{"compound": "oP10-CrB4", "method": "HSE06", "electronic DOS in a window of about ±0.2 eV centered on the Fermi energy [states/eV per atom]": 0.052}
{"compound": "ordered Ta3W0.5Mo0.5", "space_group": "I4/mmm, #139", "system": "(100) surface, 6.9-Å-thick slab", "method": "r2SCAN+SOC", "work function φ [eV]": 4.82}
{"compound": "ZnTe", "space_group": "Pmmn", "system": "(010) surface, 6.6 Å film", "method": "HSEsol", "electron affinity [eV]": 3.48, "lab value": "ZnTe (F-43m): electron affinity = 3.5 eV (approximate value)"}
{"compound": "Ag1 Au1 Pd1", "system": "thin (100)-oriented layer, slab thickness of about 9 Å, indexed in the ordered cell, Ag atoms nearest the surface replaced with Cd", "method": "PBEsol", "electronic DOS in a window of about ±0.2 eV centered on the Fermi energy [states/eV per atom]": 0.401}
{"compound": "In1 Ni1 Pd1 Y1", "space_group": "F-43m, #216", "system": "(110) surface, 9.3-Å-thick slab", "method": "HSEsol+SOC", "electronic DOS in a window of about ±0.2 eV centered on the Fermi energy [states/eV per atom]": 0.454}
{"compound": "ordered Ta0.5Nb1.5C", "space_group": "Pmn2_1, #31", "system": "(100) surface, 9.2-Å-thick slab", "method": "SG4", "work function φ [eV]": 3.35}
{"compound": "Ag1 B1 Rh4 Sc2 Zn1", "space_group": "I4mm, #107", "method": "HISS", "bulk modulus [GPa]": 168}
{"compound": "Al6 Ni1 Ti1", "space_group": "C2/m, #12", "system": "(010) surface, 7.8-Å-thick slab", "method": "r²SCAN", "work function φ [eV]": 4.28}